First-principles data

| formula | space group | method | result |
|---|---|---|---|
| InAu4Pd | C2/m | DFT (r2SCAN) | electric field gradient asymmetry η at the palladium nucleus 0.04 |
| La2Au2Sb | P4/mbm | r²SCAN+rVV10 | electric field gradient asymmetry η at the lanthanum nucleus 0.25; gold electric field gradient (Vzz) 12.4 ×10²¹ V/m²; electric field gradient asymmetry η at the gold nucleus 0.76 |
| CuMgLa6 | I4/mmm | DFT (r2SCAN) | electric field gradient asymmetry η at the magnesium nucleus 0.00; electric field gradient asymmetry η at the copper nucleus 0.00 |
| ZnMgCa2N | P4/mmm | DFT (r2SCAN) | electric field gradient asymmetry η at the nitrogen nucleus 0.16 |